Calculations on WVS₄ [P6̄m2, no. 187] (shear strain of +4.5% between the [0001] and [112̄0] directions) with PBE+D3(BJ) yield a nearest-neighbor distance averaged over all atoms of 2.373 Å, a d_min(V–first shell) of 2.342 Å and a maximum distance from V to its first-shell neighbors of 2.351 Å.